DFT results

formula, space group, case, method, remark, result
β-Ga₂O₃, No. 12, "Si atom occupying an O lattice site (SiO), 3-fold O site (2 tetrahedral Ga neighbors), q = 0, off-site Si configuration, n_def = 1e20 cm⁻³, isotropic average", HSE06 (partly with r²SCAN force constants) + T-matrix and Boltzmann transport, the same calculation in r2SCAN missed its lab check, lattice thermal conductivity κ_L at 200 K 19.5 W m⁻¹ K⁻¹; lattice thermal conductivity κ_L at 400 K 9.85 W m⁻¹ K⁻¹; lattice thermal conductivity κ_L at 600 K 6.77 W m⁻¹ K⁻¹
ligand-exchange equilibrium [Ir(H₂O)₆]³⁺ + C₅H₇O₂⁻ ⇄ [Ir(C₅H₇O₂)(H₂O)₄]²⁺ + 2 H₂O in aqueous medium, -, "ligand, in any protonation state: acetylacetonate", r²SCAN-D4/SMD//B3LYP-D4 with no outer waters, the same calculation in ωB97M-V/SMD missed its lab check; the method's mean absolute error on like measurements is 10.1 log units, log K for binding at 25 °C 31.2
Si-site vacancy in the interface region of SiO₂ on a 4H-SiC(11-20) substrate, -, "distance to interface 1: 6.8 Å, within 4H-SiC, site coordination: 4 C", TASK, one site in one model; one charge is only metastable; the same calculation in HSE06 missed its lab check, E(-3/-4) − E_V in terms of the 4H-SiC valence band edge 2.98 eV
HfSi2, Cmcm, "cleavage on the (110) plane, C49 structure, axes c < a < b, cut between atomic planes 0.70 Å apart, with Si outermost on both sides", r²SCAN, r2SCAN probably overstates the clean faces' magnetism, maximum local magnetic moment at a rigid opening of 2.6 Å 0.19 μ_B; maximum local magnetic moment at a rigid opening of 3.6 Å 0.24 μ_B; largest magnetic moment on any atom after complete rigid separation 0.27 μ_B